Simulation summary

- NH<sub>2</sub>/NH-terminated β-Si<sub>3</sub>N<sub>4</sub>(0001) with 6.0 NH<sub>2</sub> nm⁻² and 6.0 NH nm⁻², N atom (in C4H14N3Zr; bonded to 2 H and Zr; accepting an H bond from N) of the adsorbed product of the step N-Zr(NMe2)3* + NH3 → N-Zr(NH2)(NMe2)2* + HNMe2 (earlier: Zr(NMe2)4 binds at N-H and loses NMe2 as HNMe2), coverage 0.67 × 10¹⁴ cm⁻²: r²SCAN ΔSCF on r²SCAN+rVV10 geometries (remark: its lab check passed, but had no case like this; the product may have lower forms) N 1s XPS peak position on a binding-energy scale zeroed at the adsorbate-free surface's vacuum level and calibrated with one measured line 401.05 eV, binding energy offset of the nitrogen 1s photoemission peak from the substrate's own peak 0.63 eV, ΔBE_initial(N 1s) vs. substrate peak 0.00 eV, N 1s XPS shift due to final-state effects, measured from the substrate's own peak 0.63 eV
- dried amorphous SiO2, with strained, exposed Si and 1.4 free OH per nm², N atom (bonded to H, N and C) of intact adsorbed benzotriazole, coverage 0.69 per nm²: HSE06 ΔSCF on r²SCAN+rVV10 geometries (remark: its lab check passed, but had no case like this; one small patch, and a learned potential made the glass; the surface is metastable, as it has a lower form; less sure, as electrons probably drifted into a level that the hole pulls down) N 1s XPS peak position on a binding-energy scale zeroed at the adsorbate-free surface's vacuum level and calibrated with one measured line 408.86 eV